1. Σ19 CSL symmetric tilt boundary on (532) with misorientation axis [-111] in body-centred cubic Fe: r2SCAN (remark: r2SCAN probably overstates its magnetism; may depend on the cell's size) shortest Fe-Fe distance 2.32 Å